Simulation summary

| Formula | System | Functional | Remark | Nearest surface Rh distance from adsorbate O [angstrom] | Adsorbate O–O bond length [angstrom] |
|---|---|---|---|---|---|
| O3 on CH2CHCH2-precovered Rh(111) (2.0 CH2CHCH2/nm²) | 1.01 nm² cell | rev-vdW-DF2 | a stray imaginary mode, so a lower structure may lie near; an adsorbed state may be short-lived; it may split as it lands | 1.99 | 1.48 |